Calculated properties

| Formula | Symmetry | System | Theory | Remark | Result |
|---|---|---|---|---|---|
| Li3Os3PdO8 | R-3m | - | PET-OMat-S (machine-learned potential) | - | lowest optical phonon at the zone centre (negative if imaginary) -136.8 cm⁻¹ |
| L12 FeNi3 | Pm-3m, cubic | - | MACE-MPA-0 (machine-learned potential) | - | lowest optical phonon at the zone centre (negative if imaginary) 194.8 cm⁻¹ |
| theta-aluminum oxide | - | [001], [010] shear strain component = +2.25% | MACE-MPA-0 (machine-learned potential) | - | lowest optical phonon at the zone centre (negative if imaginary) 183.9 cm⁻¹ |
| ordered W0.4Mo0.6N | P-6m2, hexagonal | - | MACE-MPA-0 (machine-learned potential) | - | lowest optical phonon at the zone centre (negative if imaginary) 85.17 cm⁻¹ |
| In3PAs2 | P3m1, trigonal | under uniaxial strain of -2% in the [0001] direction | PET-OMat-S (machine-learned potential) | - | lowest optical phonon at the zone centre (negative if imaginary) 37.82 cm⁻¹ |
| ordered In0.25Ga0.75Te0.25Se0.75 | P3m1, trigonal | - | r2SCAN+D4 | - | lowest optical phonon at the zone centre (negative if imaginary) 16.37 cm⁻¹ |
| ordered Ge0.75Sn0.25 | P-3m1, trigonal | (0001) in-plane biaxial strain of +1.6%, no out-of-plane cell relaxation | GGA-PBEsol | - | lowest optical phonon at the zone centre (negative if imaginary) 35.57 cm⁻¹ |
| Ga2AsBr | R3m, rhombohedral | - | LDA | - | lowest optical phonon at the zone centre (negative if imaginary) 35.99 cm⁻¹ |
| alpha-cobalt iodide | P-3m1, trigonal | - | LDA | not the ground state; doubtful | lowest optical phonon at the zone centre (negative if imaginary) 103.6 cm⁻¹ |
| InF3 | Pm-3m | -1% biaxial strain in the (110) plane | GGA-PBE | - | lowest optical phonon at the zone centre (negative if imaginary) 88.71 cm⁻¹ |
| MgPbCl2Br2 | Cm | - | PET-OMat-S+D3(BJ) (machine-learned potential) | - | lowest optical phonon at the zone centre (negative if imaginary) 48.16 cm⁻¹ |
| Al2Hf8C3N3 | P3m1, trigonal | - | PET-OMat-S (machine-learned potential) | - | lowest optical phonon at the zone centre (negative if imaginary) 34.20 cm⁻¹ |
| AlAgTi | P3m1, trigonal | - | EAM (force field) | - | lowest optical phonon at the zone centre (negative if imaginary) 67.63 cm⁻¹ |
| zinc aluminate spinel | - | - | LDA | - | lowest optical phonon at the zone centre (negative if imaginary) 194.3 cm⁻¹ |
| ordered In0.25Ga0.5Al0.25As | P-4m2, tetragonal | under uniaxial strain of -2.4% in the [100] direction | GFN1-xTB (tight binding) | - | lowest optical phonon at the zone centre (negative if imaginary) 27.48 cm⁻¹ |
| ZnAu2O4 | I4_1/amd, tetragonal | - | GGA-PBEsol | - | lowest optical phonon at the zone centre (negative if imaginary) 53.47 cm⁻¹ |
| NiPt8Fe7 | Cmmm, orthorhombic | - | MACE-MPA-0 (machine-learned potential) | - | lowest optical phonon at the zone centre (negative if imaginary) 57.26 cm⁻¹ |
| In2Al5BN8 | P3m1 | - | PET-MAD-S 1.6 (machine-learned potential) | - | lowest optical phonon at the zone centre (negative if imaginary) 49.20 cm⁻¹ |
| VZrTiSi6 | P2, monoclinic | - | PET-OMat-S (machine-learned potential) | - | lowest optical phonon at the zone centre (negative if imaginary) 122.6 cm⁻¹ |
| NiW | P4/mmm, tetragonal | -3.6% isotropic strain within the (001) plane | GGA-PBE | - | lowest optical phonon at the zone centre (negative if imaginary) 178.4 cm⁻¹ |
| Zr3Si3N8 | C2, monoclinic | - | MACE-MPA-0 (machine-learned potential) | - | lowest optical phonon at the zone centre (negative if imaginary) 98.35 cm⁻¹ |
| Ta2SrPbO6 | P4/mmm, tetragonal | - | GGA-PBEsol | - | lowest optical phonon at the zone centre (negative if imaginary) 30.45 cm⁻¹ |
| MgSnO3 | P4mm | - | LDA | - | lowest optical phonon at the zone centre (negative if imaginary) -138.8 cm⁻¹; mean electronic relative permittivity 4.159; long-wavelength refractive index (mean over directions) 2.039 |
| t-zirconium dioxide | - | ε = +2.4% along [001], all other strain components zero | GGA-PBEsol | - | lowest optical phonon at the zone centre (negative if imaginary) 91.10 cm⁻¹ |